Simulation summary

With HISS, we obtain for Pd2Si in P-62m a density of states N(E) averaged over approximately EF ± 0.2 eV of 0.153 states/eV per atom. With BLYP, we obtain for Zr2S3 in C2/m, monoclinic (under uniaxial strain of -2.25% in the [100] direction, other dimensions fixed) a density of states N(E) averaged over approximately EF ± 0.2 eV of 0.479 states/eV per atom. With r2SCAN, we obtain for NiCo6Ag in P4/mmm, tetragonal a density of states N(E) averaged over approximately EF ± 0.2 eV of 0.703 states/eV per atom, a degree of spin polarisation around EF of -65.66 % and a largest local magnetic moment (spin contribution) of 2.030 μ_B. Calculations on RuNi2Al3 in P4/mmm, tetragonal with PBEsol yield a density of states N(E) averaged over approximately EF ± 0.2 eV of 0.372 states/eV per atom.